compound & space group & functional & result \\
\hline
Bi2InCrO6 & P21/c, #14 & r²SCAN+U & electron effective mass at 11° from [10−1] 1.3 m₀; electron mass transverse to that direction 0.56 m₀ \\
Sn3GeBr8 & R-3m & r²SCAN+rVV10 & electron effective mass in the ab plane 0.33 m₀; electron effective mass along the c axis 2.0 m₀ \\
Sr5P4 & Cmce, #64 & r²SCAN+rVV10 & electron effective mass along the c axis 0.72 m₀; electron effective mass along b 0.90 m₀; electron m* (∥ a) 10 m₀ \\
In3HfF7 & Cm & r²SCAN & electron effective mass along b 0.54 m₀; electron effective mass me* at 6° from a 1.0 m₀; electron m* at 6° relative to the a–b plane normal 2.6 m₀ \\
LaAmBr4 & C2/c, #15 & r²SCAN+rVV10 & electron mass 3° off the c-axis 0.73 m₀; me* (3° from a*) 4.9 m₀; electron effective mass along b 9.4 m₀ \\
C9H8MgN2O6 & Cc, #9 & r²SCAN+rVV10 & electron effective mass along b 12 m₀; electron effective mass me* at 11° from a 21 m₀ \\
SrAg2S2 & P-3m1, #164 & r²SCAN & electron effective mass in the ab plane 0.22 m₀; electron effective mass along the c axis 0.21 m₀ \\
KNaHgTe2 & I-4m2, #119 & r²SCAN+rVV10 & electron effective mass in the ab plane 0.19 m₀; electron effective mass along the c axis 0.070 m₀ \\
TlCuTiSe3 & P21/m, #11 & r²SCAN & electron effective mass along b 0.66 m₀; electron mass 7° off the c-axis 3.2 m₀; me* (7° from a*) 6.0 m₀ \\
CaMg2Bi2 & P-3m1, #164 & r²SCAN+rVV10 & electron effective mass in the ab plane 0.23 m₀; electron effective mass along the c axis 1.3 m₀ \\
PbMg3Cl8 & R-3m, #166 & r²SCAN+rVV10 & electron effective mass in the ab plane 0.59 m₀; electron effective mass along the c axis 9.9 m₀ \\
C5H3CuIN3S & P21/c & r²SCAN+rVV10 & electron effective mass along b 5.7 m₀; electron effective mass at 12° from [10−1] 6.2 m₀; electron effective mass at 8° from [101] 10 m₀ \\
C5H5BO4 & P21/c, #14 & r²SCAN+rVV10 & electron effective mass me* at 11° from a 6.5 m₀; electron m* at 11° relative to the a–b plane normal 10 m₀; electron effective mass along b 25 m₀ \\
C18H11IN2O & P-1, #2 & r²SCAN+rVV10 & electron effective mass me* at 11° from a 5.6 m₀; me* at 15° from the (010) plane normal 14 m₀; electron mass 20° off the c-axis 32 m₀ \\
KTlSb2O4 & C2, #5 & r²SCAN & electron effective mass me* at 2° from a 0.46 m₀; electron effective mass along b 0.58 m₀; electron m* at 2° relative to the a–b plane normal 1.8 m₀ \\
BaAgAuTe2 & Cmme, #67 & r²SCAN+rVV10 & electron effective mass along b 0.15 m₀; electron effective mass along the c axis 0.55 m₀; electron m* (∥ a) 0.58 m₀ \\
Pb(SH)Br & C2/m, #12 & r²SCAN+rVV10 & electron effective mass at 5° from [10−1] 0.38 m₀; electron effective mass along b 0.40 m₀; electron m* at 21° relative to the a–b plane normal 2.6 m₀ \\
CuP4Se4I & Cmce, #64 & r²SCAN+rVV10 & electron m* (∥ a) 1.0 m₀; electron effective mass along b 1.7 m₀; electron effective mass along the c axis 3.0 m₀ \\
BaS6 & Pbca & r²SCAN+rVV10 & electron effective mass along b 0.75 m₀; electron m* (∥ a) 1.3 m₀; electron effective mass along the c axis 1.9 m₀ \\
AgClO4·H2O & Pbca, #61 & r²SCAN+rVV10 & electron effective mass along the c axis 0.54 m₀; electron m* (∥ a) 0.55 m₀; electron effective mass along b 0.57 m₀ \\
magnesium chloroaluminate & C2/c, #15 & r²SCAN+rVV10 & electron mass 10° off the c-axis 0.40 m₀; electron effective mass along b 0.47 m₀; me* (10° from a*) 0.57 m₀ \\
CsTlAg2F6 & R3, #146 & r²SCAN & electron effective mass in the ab plane 0.56 m₀; electron effective mass along the c axis 0.61 m₀ \\
Sr3TiMo2O9 & C2, #5 & r²SCAN+U & effective mass of electrons in the [101] direction 1.5 m₀; electron effective mass at 20° from [10−1] 5.6 m₀; electron effective mass along b 7.1 m₀ \\
C6H4KN3O3S & P212121, #19 & r²SCAN+rVV10 & electron m* (∥ a) 1.3 m₀ \\
CsBC2F8 & P21/m, #11 & r²SCAN & electron effective mass me* at 22° from a 0.63 m₀; electron effective mass at 7° from [101] 1.4 m₀; electron effective mass along b 1.9 m₀ \\
xanthiosite (trinickel bis(arsenate)) & - & r²SCAN+U & electron m* at 16° relative to the a–b plane normal 0.42 m₀; electron mass transverse to that direction 0.40 m₀ \\
C14H12S6 & C2/c, #15 & r²SCAN+rVV10 & electron effective mass me* at 2° from a 3.8 m₀; electron m* at 2° relative to the a–b plane normal 11 m₀; electron effective mass along b 13 m₀ \\
strontium metavanadate & Pnma, #62 & r²SCAN & electron effective mass along b 3.8 m₀; electron m* (∥ a) 36 m₀ \\
C13H11NNiO6 & P-1, #2 & r²SCAN+rVV10 & me* (21° from a*) 7.3 m₀; electron effective mass at 7° from [1−1−1] 13 m₀; electron effective mass at 7° from [01−1] 49 m₀ \\
LiVF3 & R3c, #161 & r²SCAN+U & electron effective mass in the ab plane 0.62 m₀; electron effective mass along the c axis 0.60 m₀ \\
Li4NiPdO6 & C2, #5 & r²SCAN+U & electron effective mass at 9° from [101] 0.99 m₀; electron effective mass along b 2.1 m₀; electron effective mass at 9° from [10−1] 7.5 m₀ \\
La5O4(SeO3)2Cl3 & C2/m, #12 & r²SCAN & electron effective mass along b 1.5 m₀; electron effective mass at 10° from [101] 5.8 m₀; electron effective mass at 25° from [10−1] 8.5 m₀ \\